Simulation summary

According to r2SCAN+rVV10, Pbca-HfO₂ (antipolar orthorhombic polymorph) (clamped to the polar phase's (001) plane at +3% biaxial strain, in its own lowest orientation) has a mean Bader charge on Hf atoms of 2.73 e and a mean Bader charge on O atoms of -1.37 e.